{"compound": "Ag2I4Pb", "space_group": "C2/m, No. 12", "method": "GFN1-xTB (tight binding)", "remark": "doubtful: it relaxed to a cell whose proportions differ from the given one's by over 8%", "volume [Å³ per atom]": 36.6}
{"compound": "HfVW", "space_group": "P3m1, No. 156", "method": "r2SCAN meta-GGA", "resistivity from phonons at 300 K (in the basal plane) [μΩ cm]": 53.38, "resistivity from phonons at 300 K (along c) [μΩ cm]": 27.38, "electron-phonon coupling constant λ": 0.855, "electrons' mean free path at 300 K [nm]": 2.893}
{"compound": "alpha-Ta2C", "space_group": "P-3m1", "system": "+1.6% biaxial strain in the (11-20) plane", "method": "DFT (PBEsol)", "remark": "doubtful", "mean Fermi velocity [10⁵ m/s]": 3.863}
{"compound": "CdIn2O6Zn2", "space_group": "R3m, No. 160", "method": "HSE06 hybrid DFT", "lattice constant a [Å]": 3.447, "lattice constant c [Å]": 43.17, "density [g/cm³]": 6.377, "mean distance to the nearest neighbour [Å]": 2.043, "shortest distance from O to its first shell of neighbours [Å]": 1.942, "longest distance from O to its first shell of neighbours [Å]": 2.190}
{"compound": "CaAl2Te4", "space_group": "Cccm", "method": "DFT (PBEsol)", "calculated band gap [eV]": 1.28}
{"compound": "BiCu2In", "space_group": "Pmmn, No. 59", "method": "r2SCAN meta-GGA", "bulk modulus [GPa]": 80}
{"compound": "AlInTe3", "space_group": "P21/m, No. 11", "method": "DFT (PBEsol)", "remark": "without LO-TO splitting", "highest zone-center phonon [cm⁻¹]": 385}
{"compound": "Hf3Ru2Cu", "space_group": "P4/mmm", "method": "r2SCAN meta-GGA", "formation energy [eV per atom]": -0.60}
{"compound": "AlInSSi", "space_group": "Cc, No. 9", "method": "DFT-LDA", "remark": "doubtful: it includes the strain energy of another functional's geometry", "formation energy [eV per atom]": -0.30}
{"compound": "HfNYZr2", "space_group": "P4/mmm, No. 123", "system": "using the ScHfZr2N cell parameters", "method": "DFT-LDA", "density of states within about 0.2 eV of the Fermi level [states/eV per atom]": 0.956}
{"compound": "ZnPd2Cu", "space_group": "Fm-3m", "system": "+1.6% biaxial strain in the (110) plane, other dimensions held", "method": "HSE06 hybrid DFT", "density of states within about 0.2 eV of the Fermi level [states/eV per atom]": 0.125, "energy relative to the unstrained cell [meV/atom]": 7.115, "mean in-plane stress, positive in tension [GPa]": 4.942}
{"compound": "Ag2HgSnSe2Te2", "space_group": "Fmm2", "method": "PET-OMat-S (machine-learned potential)", "volume [Å³ per atom]": 32.0}